We ran transition-state theory on ωB97M-V//PBE0-D3(BJ) on the gas-phase reaction W(NEt2)6 → W(NHEt)(NEt2)5 + C2H4 (remark: not checked against measurements) and found that its log10 k∞ (s⁻¹) at 200 °C is -17.1, its log10 k∞ (s⁻¹) at 300 °C is -11.7 and its log10 k∞ (s⁻¹) at 400 °C is -7.8.
When the gas-phase reaction SiH3(NHMe) → SiH4 + HN=CH2 is calculated with transition-state theory on r2SCAN-D4//PBE0-D3(BJ) (remark: not checked against measurements), the log10 k∞ (s⁻¹) at 200 °C is -22.9, the log10 k∞ (s⁻¹) at 300 °C is -16.6 and the log10 k∞ (s⁻¹) at 400 °C is -12.3.
When the gas-phase reaction TeH(CF3) → Te + CHF3 is calculated with transition-state theory on r2SCAN-D4//PBE0-D3(BJ) (remark: not checked against measurements; the products need a change of spin), the log10 k∞ (s⁻¹) at 200 °C is -9.1, the log10 k∞ (s⁻¹) at 300 °C is -5.2 and the log10 k∞ (s⁻¹) at 400 °C is -2.5.
When the gas-phase reaction Zr(OMe)3(OiPr) → Zr(OH)(OMe)3 + propene is calculated with transition-state theory on ωB97M(2)//PBE0-D3(BJ) (remark: not checked against measurements), the log10 k∞ (s⁻¹) at 200 °C is -16.2, the log10 k∞ (s⁻¹) at 300 °C is -11.0 and the log10 k∞ (s⁻¹) at 400 °C is -7.3.
We ran transition-state theory on ωB97M-V//PBE0-D3(BJ) on the gas-phase reaction AlMe2(O2CH) → AlHMe2 + CO2 (remark: not checked against measurements; the saddle lies below the separated products) and found that its log10 k∞ (s⁻¹) at 200 °C is -7.1, its log10 k∞ (s⁻¹) at 300 °C is -3.4 and its log10 k∞ (s⁻¹) at 400 °C is -0.8.
We ran transition-state theory on ωB97M(2)//PBE0-D3(BJ) on the gas-phase reaction Si3H8 → Si(SiH3)2 + H2 (remark: not checked against measurements; the saddle lies below the separated products) and found that its log10 k∞ (s⁻¹) at 200 °C is -9.1, its log10 k∞ (s⁻¹) at 300 °C is -5.2 and its log10 k∞ (s⁻¹) at 400 °C is -2.4.
When the gas-phase reaction AsH2(NEtMe) → AsH2(NHMe) + C2H4 is calculated with transition-state theory on PBE0-D3(BJ) (remark: not checked against measurements), the log10 k∞ (s⁻¹) at 200 °C is -16.0, the log10 k∞ (s⁻¹) at 300 °C is -10.9 and the log10 k∞ (s⁻¹) at 400 °C is -7.2.
We ran transition-state theory on ωB97M(2)//PBE0-D3(BJ) on the gas-phase reaction AlMe2(tBu) → AlHMe2 + Me2C=CH2 (remark: not checked against measurements) and found that its log10 k∞ (s⁻¹) at 200 °C is -3.0, its log10 k∞ (s⁻¹) at 300 °C is -0.3 and its log10 k∞ (s⁻¹) at 400 °C is 1.6.
We ran transition-state theory on ωB97M-V//PBE0-D3(BJ) on the gas-phase reaction ZnH(OiPr) → ZnH(OH) + propene (remark: not checked against measurements) and found that its log10 k∞ (s⁻¹) at 200 °C is -14.4, its log10 k∞ (s⁻¹) at 300 °C is -9.4 and its log10 k∞ (s⁻¹) at 400 °C is -5.9.
We ran transition-state theory on CCSD(T)//PBE0-D3(BJ) on the gas-phase reaction TiCl3(NHiPr) → TiHCl3 + HN=CMe2 (remark: not checked against measurements; the saddle lies below the separated products) and found that its log10 k∞ (s⁻¹) at 200 °C is -6.7, its log10 k∞ (s⁻¹) at 300 °C is -3.2 and its log10 k∞ (s⁻¹) at 400 °C is -0.7.
When the gas-phase reaction Sn(nPr)Cl3 → SnHCl3 + propene is calculated with transition-state theory on r2SCAN-D4//PBE0-D3(BJ) (remark: not checked against measurements), the log10 k∞ (s⁻¹) at 200 °C is -17.0, the log10 k∞ (s⁻¹) at 300 °C is -11.7 and the log10 k∞ (s⁻¹) at 400 °C is -7.9.
When the gas-phase reaction GaH2(NEt2) → GaH2(NHEt) + C2H4 is calculated with transition-state theory on ωB97M-V (remark: not checked against measurements), the log10 k∞ (s⁻¹) at 200 °C is -19.2, the log10 k∞ (s⁻¹) at 300 °C is -13.4 and the log10 k∞ (s⁻¹) at 400 °C is -9.3.
We ran transition-state theory on ωB97M-V//PBE0-D3(BJ) on the gas-phase reaction SiMe3(NHiPr) → SiMe3(NH2) + propene (remark: not checked against measurements) and found that its log10 k∞ (s⁻¹) at 200 °C is -18.9, its log10 k∞ (s⁻¹) at 300 °C is -13.3 and its log10 k∞ (s⁻¹) at 400 °C is -9.4.
We ran transition-state theory on ωB97M-V//PBE0-D3(BJ) on the gas-phase reaction BCl2(NEt2) → BHCl2 + EtN=CHMe (remark: not checked against measurements) and found that its log10 k∞ (s⁻¹) at 200 °C is -13.8, its log10 k∞ (s⁻¹) at 300 °C is -9.0 and its log10 k∞ (s⁻¹) at 400 °C is -5.6.
We ran transition-state theory on PBE0-D3(BJ) on the gas-phase reaction AlH2(NiPr2) → AlH2(NHiPr) + propene (remark: not checked against measurements) and found that its log10 k∞ (s⁻¹) at 200 °C is -17.8, its log10 k∞ (s⁻¹) at 300 °C is -12.3 and its log10 k∞ (s⁻¹) at 400 °C is -8.4.
When the gas-phase reaction BiH2I → BiH + HI is calculated with transition-state theory on PBE0-D3(BJ)//ωB97M-V (remark: not checked against measurements; the products need a change of spin), the log10 k∞ (s⁻¹) at 200 °C is -0.3, the log10 k∞ (s⁻¹) at 300 °C is 2.2 and the log10 k∞ (s⁻¹) at 400 °C is 4.0.
We ran transition-state theory on r2SCAN-D4//PBE0-D3(BJ) on the gas-phase reaction Sn(tBu)(NMe2)3 → SnH(tBu)(NMe2)2 + MeN=CH2 (remark: not checked against measurements) and found that its log10 k∞ (s⁻¹) at 200 °C is -9.9, its log10 k∞ (s⁻¹) at 300 °C is -5.8 and its log10 k∞ (s⁻¹) at 400 °C is -2.9.
When the gas-phase reaction In(iPr)Cl2 → InHCl2 + propene is calculated with transition-state theory on ωB97M-V//PBE0-D3(BJ) (remark: not checked against measurements), the log10 k∞ (s⁻¹) at 200 °C is -9.9, the log10 k∞ (s⁻¹) at 300 °C is -5.9 and the log10 k∞ (s⁻¹) at 400 °C is -3.0.
We ran transition-state theory on PBE0-D3(BJ) on the gas-phase reaction HfCl3(StBu) → HfCl3(SH) + Me2C=CH2 (remark: not checked against measurements) and found that its log10 k∞ (s⁻¹) at 200 °C is -3.5, its log10 k∞ (s⁻¹) at 300 °C is -0.4 and its log10 k∞ (s⁻¹) at 400 °C is 1.8.
We ran transition-state theory on ωB97M-V//PBE0-D3(BJ) on the gas-phase reaction SiH3(OMe) → SiH4 + HCHO (remark: not checked against measurements) and found that its log10 k∞ (s⁻¹) at 200 °C is -21.5, its log10 k∞ (s⁻¹) at 300 °C is -15.5 and its log10 k∞ (s⁻¹) at 400 °C is -11.2.
We ran transition-state theory on ωB97M(2)//PBE0-D3(BJ) on the gas-phase reaction ZnH(OH) → Zn + H2O (remark: not checked against measurements; the program warned about an electronic state) and found that its log10 k∞ (s⁻¹) at 200 °C is -17.6, its log10 k∞ (s⁻¹) at 300 °C is -12.1 and its log10 k∞ (s⁻¹) at 400 °C is -8.2.
When the gas-phase reaction Se(NiPr2)2 → SeH(NiPr2) + iPrN=CMe2 is calculated with transition-state theory on ωB97M(2)//PBE0-D3(BJ) (remark: not checked against measurements), the log10 k∞ (s⁻¹) at 200 °C is -5.6, the log10 k∞ (s⁻¹) at 300 °C is -2.3 and the log10 k∞ (s⁻¹) at 400 °C is 0.0.
When the gas-phase reaction SnH3(nPr) → SnH2 + C3H8 is calculated with transition-state theory on CCSD(T)//PBE0-D3(BJ) (remark: not checked against measurements), the log10 k∞ (s⁻¹) at 200 °C is -10.4, the log10 k∞ (s⁻¹) at 300 °C is -6.2 and the log10 k∞ (s⁻¹) at 400 °C is -3.2.
When the gas-phase reaction Al(iBu)Cl2 → AlHCl2 + Me2C=CH2 is calculated with transition-state theory on ωB97M(2)//PBE0-D3(BJ) (remark: not checked against measurements), the log10 k∞ (s⁻¹) at 200 °C is -1.7, the log10 k∞ (s⁻¹) at 300 °C is 0.8 and the log10 k∞ (s⁻¹) at 400 °C is 2.5.